{"compound": "Co→Ni substitution (Co in place of Ni) at the Σ3 (112)[1-10] symmetric tilt GB in CsCl-structure NiAl", "system": "one Ni atom replaced by solute per 0.80 nm² of GB, 1.3 Å from the boundary plane", "method": "DFT-r2SCAN", "remark": "not checked against measurements", "segregation energy relative to a substitutional site in bulk NiAl (negative = favorable segregation) [eV]": 0.06}